Calculations on a (211)-oriented surface of InPtY4 in F-43m, no. 216 with r2SCAN yield a surface energy of 1.21 J/m².

With r2SCAN+rVV10, we obtain for a (22-1)-oriented surface of fergusonite NbLaO4 in C2/c, no. 15 a surface energy of 1.18 J/m².

With r2SCAN+rVV10, we obtain for the (110) surface of Zn3BeTe4 in P-43m a surface energy of 0.46 J/m².

Calculations on the (21-30) surface of Sc2Fe3Al in P63/mmc with r2SCAN yield a surface energy of 2.00 J/m².